Calculations on Sn5SSe3Te in R3m with LDA yield a volume of 26.6 Å³/atom.